Simulation summary

DFT-PBEsol gives layered hexagonal Zn₀.₆₇Mg₀.₃₃O alloyed with Sr (16.7% of the cation sublattice), flat layers imposed (stress-free, one quasi-random Zn24Mg16Sr8O48 cell) (remark: not checked against measurements) a unit-cell dimension a of 3.571 Å and a lattice parameter c of 4.518 Å.